[transition-state theory on rev-vdW-DF2//r2SCAN+rVV10 (no better than guessing on published processes)] model Mo native-oxide surface (amorphous MoO3, 4.1 OH sites/nm²) with respect to amorphous SiO2 (4.1 OH sites/nm²), initial uptake of bis(cyclopentadienyl)ruthenium with no inhibitor, at 10 Pa precursor (remark: this method missed its lab check on sticking probabilities; first steps on ideal surfaces, not a film's selectivity; one patch of a glass that a learned potential made; the slab has a lower form; this approach missed its lab check on selectivity; uptake on oxidised Mo is rough): log10 of the uptake rate on oxidised Mo over that on SiO2 at 150 °C = 5.9, log10 of the uptake rate on oxidised Mo over that on SiO2 at 250 °C = 3.9, log10 of the uptake rate on oxidised Mo over that on SiO2 at 350 °C = 2.6